Simulation summary

r2SCAN+U predicts that CoMnO₄ [C2/c] has a stiffness coefficient c46 of 1.7 GPa.

r²SCAN predicts that Pt₅Ti₃ [Ibam] has a stiffness coefficient c11 of 370 GPa, a stiffness coefficient c12 of 137 GPa, a stiffness coefficient c13 of 183 GPa, a stiffness coefficient c22 of 356 GPa, a stiffness coefficient c23 of 174 GPa and a stiffness coefficient c33 of 278 GPa.

r2SCAN+U gives Ba5Y8Ni4O21 [I4/m] a stiffness coefficient c11 of 235 GPa, a stiffness coefficient c12 of 78.4 GPa, a stiffness coefficient c13 of 71.7 GPa, a stiffness coefficient c33 of 291 GPa, a stiffness coefficient c44 of 54.9 GPa and a stiffness coefficient c66 of 62.5 GPa.

r2SCAN+rVV10 gives BiGeS₅Sr₂ [Cmc2₁] a stiffness coefficient c44 of 21.1 GPa, a stiffness coefficient c55 of 31.4 GPa and a stiffness coefficient c66 of 28.0 GPa.

r2SCAN+rVV10 predicts that Bi₂Sr₂Zn [Ibam] has a stiffness coefficient c11 of 68.4 GPa, a stiffness coefficient c12 of 22.9 GPa, a stiffness coefficient c13 of 21.6 GPa, a stiffness coefficient c22 of 75.5 GPa, a stiffness coefficient c23 of 16.1 GPa and a stiffness coefficient c33 of 68.7 GPa.

r²SCAN gives Ga₂LuNi [Cmcm] a stiffness coefficient c44 of 73.6 GPa, a stiffness coefficient c55 of 109 GPa and a stiffness coefficient c66 of 53.0 GPa.

r²SCAN gives Cu2Ru3O8 [C2/m] a stiffness coefficient c44 of 66.0 GPa, a stiffness coefficient c55 of 67.3 GPa, a stiffness coefficient c66 of 36.8 GPa, a stiffness coefficient c15 of 22.4 GPa, a stiffness coefficient c25 of 3.1 GPa and a stiffness coefficient c35 of 0.3 GPa.

r²SCAN gives La2ZrFe9 [R-3m] a stiffness coefficient c11 of 157 GPa, a stiffness coefficient c12 of 80.4 GPa, a stiffness coefficient c13 of 75.3 GPa, a stiffness coefficient c33 of 167 GPa, a stiffness coefficient c44 of 37.9 GPa and a stiffness coefficient c14 of 4.4 GPa.

r²SCAN predicts that La₂SrZn₆ [P6/mmm] has a stiffness coefficient c11 of 97.7 GPa, a stiffness coefficient c12 of 42.9 GPa, a stiffness coefficient c13 of 36.6 GPa, a stiffness coefficient c33 of 51.6 GPa and a stiffness coefficient c44 of 9.3 GPa.

r²SCAN predicts that AgBa₃Zn₂ [P4/mmm] has a stiffness coefficient c11 of 40.1 GPa, a stiffness coefficient c12 of 15.0 GPa, a stiffness coefficient c13 of 15.0 GPa, a stiffness coefficient c33 of 39.8 GPa, a stiffness coefficient c44 of 14.7 GPa and a stiffness coefficient c66 of 16.0 GPa.

r²SCAN predicts that Ge₂O₇SrTi [C2] has a stiffness coefficient c11 of 249 GPa, a stiffness coefficient c12 of 74.3 GPa, a stiffness coefficient c13 of 100 GPa, a stiffness coefficient c22 of 145 GPa, a stiffness coefficient c23 of 100 GPa and a stiffness coefficient c33 of 210 GPa.

r²SCAN gives Hf₂IrV₃ [R3̄m] a stiffness coefficient c11 of 291 GPa, a stiffness coefficient c12 of 132 GPa, a stiffness coefficient c13 of 151 GPa, a stiffness coefficient c33 of 336 GPa, a stiffness coefficient c44 of 98.6 GPa and a stiffness coefficient c14 of 14.3 GPa.

r²SCAN gives Hf₅Mn₄Rh [P4/mmm] a stiffness coefficient c11 of 250 GPa, a stiffness coefficient c12 of 84.1 GPa, a stiffness coefficient c13 of 81.2 GPa, a stiffness coefficient c33 of 195 GPa, a stiffness coefficient c44 of 65.4 GPa and a stiffness coefficient c66 of 71.7 GPa.

r²SCAN predicts that AgGeO₅Sb [C2/c] has a stiffness coefficient c44 of 20.0 GPa, a stiffness coefficient c55 of 88.1 GPa, a stiffness coefficient c66 of 48.4 GPa, a stiffness coefficient c15 of 36.2 GPa, a stiffness coefficient c25 of 18.4 GPa and a stiffness coefficient c35 of -17.6 GPa.

r²SCAN gives Au₄Ba₃Si₄ [C2/m] a stiffness coefficient c46 of 1.0 GPa.

r²SCAN gives Ca4MnN4 [Pnma] a stiffness coefficient c11 of 81.4 GPa, a stiffness coefficient c12 of 57.2 GPa, a stiffness coefficient c13 of 40.9 GPa, a stiffness coefficient c22 of 166 GPa, a stiffness coefficient c23 of 45.8 GPa and a stiffness coefficient c33 of 132 GPa.

r²SCAN gives Cu₄SnZn₈ [I4/mmm] a stiffness coefficient c11 of 158 GPa, a stiffness coefficient c12 of 64.1 GPa, a stiffness coefficient c13 of 83.6 GPa, a stiffness coefficient c33 of 135 GPa, a stiffness coefficient c44 of 3.7 GPa and a stiffness coefficient c66 of 1.7 GPa.

r²SCAN predicts that LiIrSn4 [I4/mcm] has a stiffness coefficient c11 of 177 GPa, a stiffness coefficient c12 of 39.5 GPa, a stiffness coefficient c13 of 32.8 GPa, a stiffness coefficient c33 of 159 GPa, a stiffness coefficient c44 of 45.0 GPa and a stiffness coefficient c66 of 61.7 GPa.

r2SCAN+rVV10 gives Rb₃S₆ScY₂ [C2/m] a stiffness coefficient c11 of 96.6 GPa, a stiffness coefficient c12 of 27.0 GPa, a stiffness coefficient c13 of 28.3 GPa, a stiffness coefficient c22 of 96.7 GPa, a stiffness coefficient c23 of 28.3 GPa and a stiffness coefficient c33 of 92.5 GPa.

r²SCAN predicts that As₂C₂Hf₃V [P3m1] has a stiffness coefficient c11 of 264 GPa, a stiffness coefficient c12 of 85.6 GPa, a stiffness coefficient c13 of 126 GPa, a stiffness coefficient c33 of 336 GPa, a stiffness coefficient c44 of 158 GPa and a stiffness coefficient c14 of 7.4 GPa.

r²SCAN gives Si₂Zr [Fddd] a stiffness coefficient c11 of 305 GPa, a stiffness coefficient c12 of 29.8 GPa, a stiffness coefficient c13 of 79.0 GPa, a stiffness coefficient c22 of 266 GPa, a stiffness coefficient c23 of 31.9 GPa and a stiffness coefficient c33 of 365 GPa.

r²SCAN predicts that CaLa2PtAl3Ge2 [Amm2] has a stiffness coefficient c44 of 30.3 GPa, a stiffness coefficient c55 of 78.9 GPa and a stiffness coefficient c66 of 70.9 GPa.

r2SCAN+rVV10 gives Bi₃CuTb₅ [P6̄2m] a stiffness coefficient c11 of 120 GPa, a stiffness coefficient c12 of 63.9 GPa, a stiffness coefficient c13 of 35.2 GPa, a stiffness coefficient c33 of 116 GPa and a stiffness coefficient c44 of 26.7 GPa.

r²SCAN predicts that CuS₃V [Pnma] has a stiffness coefficient c11 of 73.5 GPa, a stiffness coefficient c12 of 38.2 GPa, a stiffness coefficient c13 of 33.4 GPa, a stiffness coefficient c22 of 137 GPa, a stiffness coefficient c23 of 23.1 GPa and a stiffness coefficient c33 of 70.4 GPa.